Crystal & Space group & System & Method & Result & experiment \\
\hline
Hf2Ge & I4/mcm & - & r2SCAN meta-GGA & crystal density 12.43 g/cm3; ΔE vs. competing phases -54 meV/atom; cohesive energy of the solid 6.31 eV atom⁻¹; Fermi-level density of states 0.37 per eV per atom & - \\
Rb₂Hg₃Br₈ & Cm, no. 8 & - & r2SCAN+rVV10 & crystal density 5.14 g/cm3; ΔE vs. competing phases 30 meV/atom; cohesive energy of the solid 2.20 eV atom⁻¹ & - \\
V₆IrSi & Pm-3, no. 200 & - & r2SCAN meta-GGA & crystal density 8.31 g/cm3; ΔE vs. competing phases 19 meV/atom; cohesive energy of the solid 5.49 eV atom⁻¹; Fermi-level density of states 1.04 per eV per atom & - \\
germanium diarsenide (GeAs₂) & Pbam, no. 55 & - & r2SCAN+D4 & crystal density 5.09 g/cm3; ΔE vs. competing phases -23 meV/atom & - \\
GeSiTe₃ & P2₁/c, no. 14 & - & r2SCAN+rVV10 & crystal density 4.89 g/cm3; ΔE vs. competing phases 75 meV/atom; cohesive energy of the solid 3.28 eV atom⁻¹ & - \\
Nb8Rh23Pt & P4/mmm & - & r2SCAN meta-GGA & crystal density 11.83 g/cm3; ΔE vs. competing phases 4 meV/atom; cohesive energy of the solid 6.28 eV atom⁻¹; Fermi-level density of states 0.50 per eV per atom & - \\
rubidium lead bromide (RbPbBr₃) & Cmcm, no. 63 & - & r2SCAN+rVV10 & crystal density 5.00 g/cm3; ΔE vs. competing phases 8 meV/atom; cohesive energy of the solid 3.13 eV atom⁻¹ & - \\
half-Heusler LiAlSi & - & - & r2SCAN meta-GGA & crystal density 1.99 g/cm3; ΔE vs. competing phases -102 meV/atom; cohesive energy of the solid 3.54 eV atom⁻¹ & - \\
Zr₃C₂H & P-3m1, no. 164 & no spin & r2SCAN meta-GGA & crystal density 6.37 g/cm3; cohesive energy of the solid 6.60 eV atom⁻¹ & - \\
Na₂VO₃ & Pnma, no. 62 & - & r2SCAN+rVV10 & crystal density 3.36 g/cm3; ΔE vs. competing phases 24 meV/atom; cohesive energy of the solid 4.99 eV atom⁻¹ & - \\
potassium hexafluorohafnate (K₂HfF₆) & C2/c, no. 15 & - & r2SCAN meta-GGA & crystal density 4.80 g/cm3; ΔE vs. competing phases -12 meV/atom; cohesive energy of the solid 5.19 eV atom⁻¹ & density 4.76 g/cm³ \\
Gd₂Os & P2₁/m, no. 11 & - & r2SCAN+rVV10 & crystal density 11.67 g/cm3; ΔE vs. competing phases 58 meV/atom; cohesive energy of the solid 5.84 eV atom⁻¹; Fermi-level density of states 0.62 per eV per atom & - \\